{"compound": "Al2Cl6 on α-cristobalite SiO2(101) with 4.9 single silanols per nm²", "system": "coverage 0.61 per nm², reacted: split into 2 × AlCl3 (on O), 2 Al-Cl bonds opened", "method": "HSE06-D3//r2SCAN+rVV10", "remark": "the same calculation in r2SCAN+rVV10 missed its lab check; other products may be lower", "reactive adsorption energy from the gas (negative if exothermic) [eV]": -2.05}
{"compound": "SiH3 adsorbed on Si(100)-(2×1), with one Cl on each dimer atom", "system": "coverage 0.85 per nm², reacted: SiH3Cl (with Cl from the surface, unbound)", "method": "r2SCAN+rVV10", "remark": "not checked against measurements; other products may be lower", "reactive adsorption energy from the gas (negative if exothermic) [eV]": -0.77}
{"compound": "acetylacetone (enol) adsorbed on hydroxylated monoclinic HfO2(-111), with 2.3 terminal OH, 2.3 bridging OH and 2.3 H2O per nm²", "system": "coverage 0.76 per nm², reacted: split into C5H7O2 (on Hf) and H (on O), 1 O-H bond opened", "method": "rev-vdW-DF2//r2SCAN+rVV10", "remark": "not checked against measurements; other products may be lower", "reactive adsorption energy from the gas (negative if exothermic) [eV]": -1.11}